First-principles data

1. rhombohedral In4 Se8 Sn1 (R3m, #160): r2SCAN+rVV10 cell volume per atom 26.9 Å³/atom